According to HSE06 + spin-orbit coupling, the junction between AlP and AlGaP (Al fraction 0.4375), pseudomorphic on AlAs0.0625P0.9375(001) has an electron barrier from the first layer into the second of 0.311 eV, a hole barrier from the first layer into the second of -0.361 eV, a calculated first layer's gap of 2.23 eV and a calculated second layer's gap of 2.18 eV.